When antiperovskite AlCGd3 is calculated with HSE06, the volume is 24.3 A^3/atom.

When Cd2Cs2Li2Se3Te in C2 is calculated with HSE06, the calculated density is 4.730 g cm⁻³, the ⟨d_NN⟩ is 2.915 Å, the unit-cell parameter a is 6.329 Å, the unit-cell parameter b is 15.22 Å, the c lattice constant is 6.333 Å and the angle β between the conventional lattice vectors a and c is 90.50 degrees.

We ran SOGGA11 on AuInO6Sc2 in P-1 and found that its average electronic part of the relative permittivity is 5.607 and its long-wavelength index of refraction (isotropic average) is 2.368.

We ran HSE06 on Hf3OTa in Pm-3m ([110] axis strained by +4.5%, remaining dimensions unchanged) (remark: without LO-TO splitting) and found that its highest optical phonon frequency at Γ is 463 cm⁻¹.

We ran PBEsol on Cs2I3Rb in P-3m1 and found that its volume is 53.4 A^3/atom.

When Fe2IrPb4RuSr2 in C222 is calculated with HSE06, the net spin moment is 0.70 Bohr magnetons per atom.

We ran PBEsol on Sr2Mg2PdPtSi4 in C222 (+2.25% biaxial strain in the (100) plane, other dimensions held) and found that its theoretical VBM–CBM gap is 0.00 eV.

We ran PBEsol on AgLaZnIn2 in I4mm (on the lattice of MgLaZnIn2) and found that its bulk resistivity × MFP, c direction is 17.07 10⁻¹⁶ Ω m².

When CdSSeSn in P-6m2 (lattice fixed to that of CdPbSSe) is calculated with rev-vdW-DF2 (remark: without LO-TO splitting), the highest optical phonon frequency at Γ is 207 cm⁻¹.

We ran PBEsol on BeS2Se2Zn3 in Cmm2 (biaxially strained by -0.5% in the (001) plane) and found that its theoretical smallest valence-to-conduction band gap at the same k-point is 2.113 eV.

When MnPd (P4/mmm) is measured, the ordered moment is 4.4 μB (for Mn, neutron diffraction). When B2 MnPd is calculated with LDA (remark: not the ground state), the DOS within ~0.2 eV of E_F is 0.689 states/eV per atom, the spin polarization around the Fermi energy is -60.04 % and the maximum local spin moment is 3.678 Bohr magnetons.

When Cd2HfO4 in C2/m (+2.25% biaxial strain in the (001) plane, other dimensions held) is calculated with MS-PBEl, the theoretical smallest valence-to-conduction band gap at the same k-point is 1.788 eV.